We ran r2SCAN-D4//ωB97X-D3(BJ) on gaseous GaMe2Ph (name: dimethyl(phenyl)gallium) (remark: not checked against measurements; an electronic state is unsure) and found that its vertical ionization energy is 8.70 eV.
When gaseous SiBr(OMe) (name: bromo(methoxo)silicon) is calculated with PBE0-D3(BJ)//ωB97X-D3(BJ) (remark: not checked against measurements), the vertical ionization energy is 9.39 eV, the adiabatic ionization energy is 8.84 eV, the vertical electron affinity is 0.33 eV, the adiabatic electron affinity is 0.70 eV and the anion vertical detachment energy is 1.17 eV.
We ran r2SCAN-D4//ωB97X-D3(BJ) on gaseous MgBr (name: magnesium monobromide) (remark: not checked against measurements) and found that its vertical ionization energy is 7.75 eV, its adiabatic ionization energy is 7.69 eV, its vertical electron affinity is 1.33 eV, its adiabatic electron affinity is 1.46 eV and its anion vertical detachment energy is 1.58 eV.
We ran ωB97M-V//ωB97X-D3(BJ) on gaseous Si(SiMe3)F2 (name: difluoro(trimethylsilyl)silicon) (remark: not checked against measurements) and found that its vertical ionization energy is 7.56 eV, its vertical electron affinity is 0.96 eV, its adiabatic electron affinity is 1.63 eV and its anion vertical detachment energy is 2.07 eV.
We ran B2GP-PLYP-D3(BJ)//ωB97X-D3(BJ) on gaseous CHF2CN (name: difluoroacetonitrile) and found that its vertical ionization energy is 13.83 eV and its adiabatic ionization energy is 13.30 eV.
We ran r2SCAN-D4//ωB97X-D3(BJ) on gaseous WCl3(OH) (name: trichloro(hydroxo)tungsten) (remark: not checked against measurements) and found that its vertical ionization energy is 7.86 eV, its adiabatic ionization energy is 7.46 eV, its vertical electron affinity is 0.97 eV, its adiabatic electron affinity is 1.91 eV and its anion vertical detachment energy is 2.73 eV.
We ran ωB97M-V//ωB97X-D3(BJ) on gaseous YMeCl2 (name: dichloro(methyl)yttrium) (remark: not checked against measurements) and found that its vertical ionization energy is 9.59 eV, its adiabatic ionization energy is 8.64 eV, its vertical electron affinity is 0.99 eV, its adiabatic electron affinity is 1.13 eV and its anion vertical detachment energy is 1.28 eV.
When gaseous Al(OiPr) (name: isopropoxoaluminium) is calculated with r2SCAN-D4//ωB97X-D3(BJ) (remark: not checked against measurements), the vertical ionization energy is 8.45 eV and the adiabatic ionization energy is 8.31 eV.